Computed values

PBEsol run on As1 Ba1 La1 in Fmmm (remark: doubtful: it relaxed to a cell whose proportions differ from the given one's by over 8%) finished: density of states within about 0.4 eV of the Fermi level = 0.957 states/eV per atom, shear modulus (Hill average) = 17.12 GPa, Young's modulus (Hill average) = 44.71 GPa, Poisson's ratio (Hill average) = 0.306, longitudinal speed of sound in a polycrystal = 3.162 km/s, transverse speed of sound in a polycrystal = 1.672 km/s
WC run on perovskite LiNiH3, neutral vacancy on the H sublattice (V_H), 40-atom supercell (remark: doubtful) finished: density of states within about 0.4 eV of the Fermi level = 0.169 states/eV per atom
PBEsol run on anti-NiAs-type NbN finished: density of states within about 0.4 eV of the Fermi level = 0.310 states/eV per atom
PBEsol run on TiTaSi4 in F222, neutral Ti-on-Si antisite (10-fold site), 36-atom cell finished: density of states within about 0.4 eV of the Fermi level = 0.326 states/eV per atom
PBEsol run on Cl1 I3 N4 U4 in I4mm (remark: doubtful) finished: density of states within about 0.4 eV of the Fermi level = 1.450 states/eV per atom, spin polarisation near the Fermi level = 93.23 %
r2SCAN run on Co2 Ni1 Si5 Ti1 in P3m1, Nb substituting for Ti (Nb_Ti), 1/4 substitution finished: density of states within about 0.4 eV of the Fermi level = 0.364 states/eV per atom
r2SCAN run on HfTi2VSi8 in P1, neutral V-on-Si antisite (next to 2 Hf, 2 Si, 2 Ti and 2 V), 36-atom cell finished: density of states within about 0.4 eV of the Fermi level = 0.368 states/eV per atom
r2SCAN-L run on C2 Si1 Ta2 V1 in I4mm finished: density of states within about 0.4 eV of the Fermi level = 0.411 states/eV per atom
r2SCAN run on Hf5 Si3 in P6_3/mcm, Ru substituting for Hf (Ru_Hf) (8-fold site), 1/20 substitution finished: density of states within about 0.4 eV of the Fermi level = 0.509 states/eV per atom
HSE12 run on Cu1 Mg4 Pd3 in C2/m finished: density of states within about 0.4 eV of the Fermi level = 0.286 states/eV per atom
vdW-DF3-opt1 run on Si6 Ta5 Ti5 in Amm2 finished: density of states within about 0.4 eV of the Fermi level = 0.727 states/eV per atom
r2SCAN+rVV10 run on Cu1 Mn1 Se3 Sr1 in Cmcm, neutral Se interstitial (Se_i), 36-atom supercell finished: density of states within about 0.4 eV of the Fermi level = 0.383 states/eV per atom, spin polarisation near the Fermi level = 69.65 %, net spin moment of the cell = 24.02 μB, largest spin moment on one atom = 4.280 μB